First-principles data

With GGA-PBE, we obtain for Al4AsP3 [P-43m] an incompressibility of 79 GPa. With PET-MAD-S 1.6 (machine-learned potential), we obtain for InGa₂Al₃PN₅ [Cm] an incompressibility of 157 GPa. Calculations on IrCoGeSi [P2₁] with MACE-MPA-0 (machine-learned potential) yield an incompressibility of 140 GPa. Calculations on InGaNAs [R3m] with PET-OMat-S (machine-learned potential) yield an incompressibility of 80 GPa. Calculations on AuCuSn2 [P-3m1] with PET-OMAD-S (machine-learned potential) yield an incompressibility of 85 GPa. Calculations on TaW₃Mo₂ [Cm] with EAM (force field) yield an incompressibility of 269 GPa. With GGA-PBEsol, we obtain for ScAl2InO6 [R3] an incompressibility of 186 GPa. Calculations on Sn₂GeSi [R3̄m] with optB88-vdW yield an incompressibility of 44 GPa. Calculations on In₉Al₂GaN₁₂ [P31m] with PET-OMat-S (machine-learned potential) yield an incompressibility of 129 GPa. With MACE-MPA-0 (machine-learned potential), we obtain for CdHfRe₂Fe₂ [Pm] an incompressibility of 173 GPa. Calculations on Ru₂GeSi [P2₁] with PET-MAD-S 1.6 (machine-learned potential) yield an incompressibility of 156 GPa. With GFN1-xTB (tight binding), we obtain for Ga3Al3P2As4 [Cm] an incompressibility of 64 GPa.